formula	space group	case	functional	result
Ga5N2Sb3	Imm2	-	r2SCAN+SOC	DOS near E$_{F}$ (about ±0.2 eV) 0.213 states/eV per atom
AuIn$_{2}$Pd	P4/mmm, #123	at a pressure of 10 GPa	r2SCAN+SOC	DOS near E$_{F}$ (about ±0.2 eV) 0.247 states/eV per atom; average Fermi velocity 11.10 10⁵ m/s
As$_{4}$CuTa$_{2}$	P$\bar{4}$m2, #115	-	hybrid DFT (HSE06)	DOS near E$_{F}$ (about ±0.2 eV) 0.293 states/eV per atom
MoN	P6$_{3}$/mmc, #194	+0.5% [0001] uniaxial strain	hybrid DFT (HSE06)	DOS near E$_{F}$ (about ±0.2 eV) 0.276 states/eV per atom; strain-induced change in total energy 0.501 meV/atom; uniaxial normal stress (compression negative) 3.575 GPa